Calculated properties

crystal	space group	system	measured	functional	remark	result
trigonal iridium ditelluride	-	-	a = 3.93, c = 5.393 Å (CdI2 type)	r2SCAN	without dispersion, so weakly bound layers or chains may lie too far apart	a-axis lattice constant 3.958 angstrom; c lattice constant 5.548 angstrom
cation-deficient wurtzite Al$_{0.75}$Sc$_{0.25}$N with 2.08% of cation sites vacant to compensate O on 6.25% of anion sites	-	film orientation (0001), -1% biaxial strain, Al$_{35}$Sc$_{12}$N$_{45}$O$_3$ simulation cell, one quasi-random structure	-	PBEsol	not checked against measurements	unit-cell parameter a 3.196 angstrom; c-axis lattice constant 5.044 angstrom
random wurtzite Ga0.25In0.75N alloy	-	-	-	r2SCAN	-	a-axis lattice parameter 3.454 angstrom; lattice constant c 5.585 Å; average Ga-N bond length 1.980 angstrom; average In-N bond length 2.155 angstrom
cubic LiNi$_2$Si	Fm$\bar{3}$m	-	-	r2SCAN	-	a-axis lattice constant 5.4864 angstrom